Simulation summary

- MnGeTe3 (R-3), no spin: N12 average DOS within approximately ±0.4 eV of the Fermi level 1.277 states/eV per atom
- SnPt<sub>4</sub>S<sub>7</sub>Se<sub>3</sub> (P3m1), 6 GPa: HSE06+D3(BJ) theoretical bandgap 0.00 eV
- Ta<sub>2</sub>WSi<sub>3</sub>C<sub>6</sub> (P3m1): HSE12s theoretical bandgap 0.00 eV
- Ni<sub>3</sub>AgCu<sub>2</sub> (P3m1): DFT-PBEsol theoretical bandgap 0.00 eV
- Ta5W3 (R32): DFT-r2SCAN V/N 17.6 A^3/atom
- Pt<sub>3</sub>Ni<sub>4</sub> (R3): DFT-PBEsol V/N 12.6 A^3/atom
- ScIn2Al2N5 (R3m): DFT-r2SCAN V/N 13.3 A^3/atom
- CdGa<sub>4</sub>P<sub>4</sub>Se (R3m): PET-MAD-S 1.6 (machine-learned potential) c<sub>44</sub> 33.62 GPa, Poisson's ratio ν<sub>H</sub> in the Hill approximation 0.261, polycrystalline longitudinal elastic wave velocity v<sub>l</sub> 5.239 km s⁻¹, polycrystalline shear wave velocity 2.980 km s⁻¹, elastic Debye temperature θ<sub>D</sub> 354.0 K
- Cs<sub>3</sub>SbF<sub>6</sub> (R3): RS-DDH theoretical bandgap 7.65 eV
- V<sub>2</sub>MoTe<sub>6</sub> (C2/m), -0.75% strain applied along the [100] axis: rVV10 V/N 26.1 A^3/atom
- SeO2 (Pmc21): rev-vdW-DF2 (remark: doubtful: it relaxed to a cell whose proportions differ from the given one's by over 8%) hole conductivity effective mass (directional harmonic mean) 2.689 m0, median optical transition energy E<sub>med</sub> 6.246 eV
- Zn<sub>3</sub>HgCd<sub>6</sub>S<sub>2</sub>Te<sub>8</sub> (P1): DFT-r2SCAN E<sub>form</sub> -0.55 eV/atom
- CuCdGe<sub>2</sub>As<sub>4</sub> (I-4), (001)-plane biaxial strain: -1.2%: DFT-r2SCAN lattice strain Δd/d<sub>0</sub> of the (001) planes 1.529 %
- Ni<sub>3</sub>Pt<sub>5</sub>Si<sub>4</sub> (C2): DFT-PBEsol lowest zone-centre optic mode frequency (negative when imaginary) 87.06 cm-1
- strontium zinc oxide (R-3m), (10-10)-plane biaxial strain: +2%, cell clamped out of plane: DFT-HSE06 mean nearest-neighbour (NN) spacing 1.968 angstrom, minimum distance from O to its nearest neighbors 1.768 angstrom, longest O–neighbour distance in the first coordination sphere 1.768 angstrom
- Nb<sub>6</sub>AlGa (P-4m2): DFT-r2SCAN V/N 17.3 A^3/atom
- CsRbNbCl<sub>4</sub>Br<sub>2</sub> (I-4m2), -1.5% strain applied along the [001] axis: r²SCAN-L theoretical bandgap 0.00 eV
- UPdAs2 (P4/nmm): DFT-PBEsol volumetric mass density 11.32 g/cc, mean nearest-neighbour (NN) spacing 2.742 angstrom, length of lattice vector a 3.941 angstrom, lattice parameter c 9.336 angstrom, mean Pd-site bond distance (CN = 4) 2.655 angstrom
- Mg<sub>4</sub>ZnS<sub>5</sub> (R3m), +0.75% strain applied along the [11-20] axis: DFT-PBEsol V/N 21.9 A^3/atom
- Fr<sub>9</sub>Bi<sub>2</sub>Sb (Immm), (010)-plane biaxial strain: -2.25%: DFT-PBEsol V/N 50.4 A^3/atom
- SrAg<sub>2</sub>SnS<sub>4</sub> (I222), -1.6% strain applied along the [010] axis: TPSS theoretical bandgap 0.33 eV
- CaMgNiGa<sub>2</sub> (P4/mmm), 6 GPa: OFR2 V/N 18.0 A^3/atom
- tantalum diselenide (R-3m), +2.4% strain applied along the [1-100] axis: r²SCAN+D3(BJ) average DOS within approximately ±0.2 eV of the Fermi level 0.561 states/eV per atom, mean Fermi velocity ⟨v<sub>F</sub>⟩ 4.888 10⁵ m/s, total energy per atom referenced to zero strain 4.832 meV per atom, tension-positive uniaxial stress 2.818 GPa
- Zr<sub>3</sub>TaGa<sub>2</sub>C<sub>2</sub> (P-3m1): OFR2 theoretical bandgap 0.00 eV